transition-state theory with Eckart tunneling on PBE0-D3(BJ)//ωB97X-D3(BJ) predicts that the gas-phase reaction HfCl4 + Si(NH2)3 → HfCl3 + SiCl(NH2)3 (second reactant: a molecular model of a K centre, which is a threefold Si with an unpaired electron; surface modeled: silicon nitride) (remark: not checked against measurements; in ωB97M-V at 300 °C it's limited by collisions, so only an upper bound; the pair has a much lower bound form, so the molecule may stay on the site instead; another of the model's groups binds in the highest saddle, which may lie too low; overstated, as the saddle lies below the reactants; the pair may be trapped as a complex; strong spin-orbit coupling is left out) has a log10 of the rate constant in cm³ molecule⁻¹ s⁻¹ (100 °C, high-pressure limit) of -10.3, a log10 of the rate constant in cm³ molecule⁻¹ s⁻¹ (200 °C, high-pressure limit) of -10.1, a log10 of the rate constant in cm³ molecule⁻¹ s⁻¹ (300 °C, high-pressure limit) of -10.1 and a log10 of the rate constant in cm³ molecule⁻¹ s⁻¹ (400 °C, high-pressure limit) of -10.4.
transition-state theory with Eckart tunneling on ωB97M-V//ωB97X-D3(BJ) predicts that the gas-phase protolysis Co(acac)2 + HCl → Co(acac)Cl + Hacac (Hacac: acetylacetone (enol), acac: acetylacetonate) (remark: this method missed its lab check on rates) has a log10 of the rate constant in cm³ molecule⁻¹ s⁻¹ (100 °C, high-pressure limit) of -13.9, a log10 of the rate constant in cm³ molecule⁻¹ s⁻¹ (200 °C, high-pressure limit) of -13.7, a log10 of the rate constant in cm³ molecule⁻¹ s⁻¹ (300 °C, high-pressure limit) of -13.5 and a log10 of the rate constant in cm³ molecule⁻¹ s⁻¹ (400 °C, high-pressure limit) of -13.3.
transition-state theory with Eckart tunneling on CCSD(T)//ωB97X-D3(BJ) gives the SiBr3 + HBr abstraction channel of the gas-phase H + SiBr4 reaction (remark: this method's rates of abstraction were about tenfold off measurements; its basis overbinds saddles with such heavy atoms, so the barrier is probably too low) a log10 of the rate constant in cm³ molecule⁻¹ s⁻¹ (100 °C, high-pressure limit) of -16.6, a log10 of the rate constant in cm³ molecule⁻¹ s⁻¹ (200 °C, high-pressure limit) of -15.1, a log10 of the rate constant in cm³ molecule⁻¹ s⁻¹ (300 °C, high-pressure limit) of -14.2 and a log10 of the rate constant in cm³ molecule⁻¹ s⁻¹ (400 °C, high-pressure limit) of -13.5.
transition-state theory with Eckart tunneling on CCSD(T)//ωB97X-D3(BJ) (ωB97X-V for some structures) gives the gas-phase addition MoOCl4 + CH3OH → Mo(CH3O)(OH)Cl4 (remark: not checked against measurements; may be far slower at low pressure; its basis overbinds saddles with such heavy atoms, so the barrier is probably too low) a log10 of the rate constant in cm³ molecule⁻¹ s⁻¹ (100 °C, high-pressure limit) of -28.1, a log10 of the rate constant in cm³ molecule⁻¹ s⁻¹ (200 °C, high-pressure limit) of -25.3, a log10 of the rate constant in cm³ molecule⁻¹ s⁻¹ (300 °C, high-pressure limit) of -23.4 and a log10 of the rate constant in cm³ molecule⁻¹ s⁻¹ (400 °C, high-pressure limit) of -22.0.
transition-state theory with Eckart tunneling on PW6B95-D3(BJ)//ωB97X-D3(BJ) predicts that the gas-phase reaction Ru(C2H5)Cp(CO)2 + Si(OH)(CH3)(OSiH3)2 → Ru(OSi(CH3)(OSiH3)2)Cp(CO)2 + C2H6 (second reactant: a molecular model of a silanol beside a methyl; surface modeled: a low-k organosilicate) (remark: not checked against measurements) has a log10 of the rate constant in cm³ molecule⁻¹ s⁻¹ (100 °C, high-pressure limit) of -48.0, a log10 of the rate constant in cm³ molecule⁻¹ s⁻¹ (200 °C, high-pressure limit) of -41.5, a log10 of the rate constant in cm³ molecule⁻¹ s⁻¹ (300 °C, high-pressure limit) of -37.3 and a log10 of the rate constant in cm³ molecule⁻¹ s⁻¹ (400 °C, high-pressure limit) of -34.2.
transition-state theory with Eckart tunneling on PBE0-D3(BJ)//ωB97X-D3(BJ) predicts that the gas-phase reaction Si(OCH3)3(CH2CH2CH3) + cyclo[CH2SiH2CH2SiH2] → Si(OCH3)2(CH2CH2CH3)(CH2SiH2CH2SiH2OCH3) (second reactant: a molecular model of a carbosilane ring of two Si; surface modeled: a low-k organosilicate) (remark: not checked against measurements) has a log10 of the rate constant in cm³ molecule⁻¹ s⁻¹ (100 °C, high-pressure limit) of -38.0, a log10 of the rate constant in cm³ molecule⁻¹ s⁻¹ (200 °C, high-pressure limit) of -33.5, a log10 of the rate constant in cm³ molecule⁻¹ s⁻¹ (300 °C, high-pressure limit) of -30.6 and a log10 of the rate constant in cm³ molecule⁻¹ s⁻¹ (400 °C, high-pressure limit) of -28.4.
transition-state theory with Eckart tunneling on PBE0-D3(BJ)//ωB97X-D3(BJ) gives the gas-phase abstraction Ru(EtCp)(dmpd) + H → Ru(CH3C(CH2)CHC(CH2)CH2)(EtCp) + H2 (dmpd: 2,4-dimethylpentadienyl) (remark: not checked against measurements) a log10 of the rate constant in cm³ molecule⁻¹ s⁻¹ (100 °C, high-pressure limit) of -12.5, a log10 of the rate constant in cm³ molecule⁻¹ s⁻¹ (200 °C, high-pressure limit) of -12.2, a log10 of the rate constant in cm³ molecule⁻¹ s⁻¹ (300 °C, high-pressure limit) of -11.9 and a log10 of the rate constant in cm³ molecule⁻¹ s⁻¹ (400 °C, high-pressure limit) of -11.7.
transition-state theory with Eckart tunneling on ωB97M-V//ωB97X-D3(BJ) gives the gas-phase protolysis SiH3N(CH3)2 + N2H4 → SiH3NHNH2 + HN(CH3)2 (remark: this method missed its lab check on rates) a log10 of the rate constant in cm³ molecule⁻¹ s⁻¹ (100 °C, high-pressure limit) of -28.1, a log10 of the rate constant in cm³ molecule⁻¹ s⁻¹ (200 °C, high-pressure limit) of -25.4, a log10 of the rate constant in cm³ molecule⁻¹ s⁻¹ (300 °C, high-pressure limit) of -23.6 and a log10 of the rate constant in cm³ molecule⁻¹ s⁻¹ (400 °C, high-pressure limit) of -22.2.